{"formula": "defect chalcopyrite Al2CdSe4", "xc": "HSE06 with spin-orbit coupling where it matters, at 300 K", "valence-band DOS effective mass m_d* from HSE06 [m_e]": 2.25}